First-principles data

According to r2SCAN+rVV10, harmonic, LaGaTe₂ (P2₁/m, No. 11) (element: Ga) has a root-mean-square displacement of Ga along one axis at 298 K by r2SCAN of 0.157 Å.